Computed values

K3SrRhNb3O12 [Amm2], double counting: following, bands: r2scan, kelvin: 600 | r²SCAN+DMFT at 600 K | magnetic ions' share of the states at the poorer edge of the gap by DMFT, taken as 0 if there is no gap or a wide band sets it 0.00 %
Cr2AsP [Pmmn], double counting: fixed, kelvin: 600 | PBEsol+DMFT at 600 K with a fixed double counting | magnetic ions' share of the states at the poorer edge of the gap by DMFT, taken as 0 if there is no gap or a wide band sets it 0.00 %
Sc2TiCoPd8 [P4/mmm], double counting: fixed, bands: pbesol, kelvin: 600 | PBEsol+DMFT at 600 K with a fixed double counting | magnetic ions' share of the states at the poorer edge of the gap by DMFT, taken as 0 if there is no gap or a wide band sets it 0.00 %
SrCaFe3RuSi4 [P4/nmm], double counting: fixed, bands: r2scan, kelvin: 600 | r²SCAN+DMFT at 600 K with a fixed double counting | magnetic ions' share of the states at the poorer edge of the gap by DMFT, taken as 0 if there is no gap or a wide band sets it 0.00 %
Al2VO4 [P4122], double counting: following, bands: r2scan, kelvin: 600 | r²SCAN+DMFT at 600 K | magnetic ions' share of the states at the poorer edge of the gap by DMFT, taken as 0 if there is no gap or a wide band sets it 83 %
NiAlS2 [I212121], double counting: fixed, bands: pbesol, kelvin: 600 | PBEsol+DMFT at 600 K with a fixed double counting | magnetic ions' share of the states at the poorer edge of the gap by DMFT, taken as 0 if there is no gap or a wide band sets it 53 %
LiFe6P4 [P-6m2], double counting: fixed, kelvin: 600 | PBEsol+DMFT at 600 K with a fixed double counting | magnetic ions' share of the states at the poorer edge of the gap by DMFT, taken as 0 if there is no gap or a wide band sets it 0.00 %
Mo2Fe3Si [P63/mmc], double counting: fixed, bands: r2scan, kelvin: 600 | r²SCAN+DMFT at 600 K with a fixed double counting | magnetic ions' share of the states at the poorer edge of the gap by DMFT, taken as 0 if there is no gap or a wide band sets it 0.00 %
CoNi4PdB2 [Pmn21], double counting: fixed, bands: r2scan, kelvin: 600 | r²SCAN+DMFT at 600 K with a fixed double counting | magnetic ions' share of the states at the poorer edge of the gap by DMFT, taken as 0 if there is no gap or a wide band sets it 0.00 %
La10ThCoNiSb11 [P1], double counting: fixed, bands: r2scan, kelvin: 600 | r²SCAN+DMFT at 600 K with a fixed double counting | magnetic ions' share of the states at the poorer edge of the gap by DMFT, taken as 0 if there is no gap or a wide band sets it 0.00 %
HfZrTi2Mn8 [P3m1], double counting: fixed, bands: r2scan, kelvin: 600 | r²SCAN+DMFT at 600 K with a fixed double counting | magnetic ions' share of the states at the poorer edge of the gap by DMFT, taken as 0 if there is no gap or a wide band sets it 0.00 %
Mn2SbAs [P-6m2], double counting: fixed, bands: r2scan, kelvin: 600 | r²SCAN+DMFT at 600 K with a fixed double counting | magnetic ions' share of the states at the poorer edge of the gap by DMFT, taken as 0 if there is no gap or a wide band sets it 0.00 % | mean lasting moment of the Mn atoms by DMFT 3.30 μB
LiMn2O4 [P4332], double counting: following, bands: pbesol, kelvin: 600 | PBEsol+DMFT at 600 K | magnetic ions' share of the states at the poorer edge of the gap by DMFT, taken as 0 if there is no gap or a wide band sets it 26 %
MnTh2N4 [I4/mmm] | PBEsol+DMFT at 600 K | magnetic ions' share of the states at the poorer edge of the gap by DMFT, taken as 0 if there is no gap or a wide band sets it 0.00 %
Cr3GaC [Pm-3m], double counting: fixed, bands: pbesol, kelvin: 600 | PBEsol+DMFT at 600 K with a fixed double counting | magnetic ions' share of the states at the poorer edge of the gap by DMFT, taken as 0 if there is no gap or a wide band sets it 0.00 %
Zr2TiN [Immm] | PBEsol+DMFT at 600 K with a fixed double counting | magnetic ions' share of the states at the poorer edge of the gap by DMFT, taken as 0 if there is no gap or a wide band sets it 0.00 %